Computed values

r2SCAN+rVV10 gives the reaction O-H* + MoCl5 → O-MoCl4* + HCl at a full inhibitor layer of benzenethiol (bound by PhSH + OH* → C6H5S* + H2O; 2.7 per nm²), less one molecule per cell, on a-Al<sub>2</sub>O<sub>3</sub> (7.2 OH/nm²) (1.11 nm² cell) (remark: one patch of a glass that a learned potential made; the slab has a lower form) a Bader charge of the reacting O atom at the transition state of -1.33 e, a Bader charge of the reacting H atom at the transition state of 0.48 e, a Bader charge of the reacting Mo atom at the transition state of 2.12 e and a Bader charge of the reacting Cl atom at the transition state of -0.52 e.